## Cd$_{3}$Zn$_{2}$STe$_{4}$ (Cm, monoclinic)
vdW-DF3-opt1 results
remark: doubtful: it includes the strain energy of another functional's geometry
formation energy: -0.4 eV/atom

## Hf-Zr-Ta-Cu compound HfZrTaCu (I4/mmm, tetragonal)
rev-vdW-DF2 results
remark: doubtful: it includes the strain energy of another functional's geometry
formation energy: 0.0 eV/atom

## SrGa$_{2}$O$_{4}$ (strontium gallium oxide) (Pnma, orthorhombic)
r²SCAN results
formation energy: -2.4 eV/atom

## NaBa2CsCl6 (R3)
SCAN results
remark: doubtful: it includes the strain energy of another functional's geometry
formation energy: -2.5 eV/atom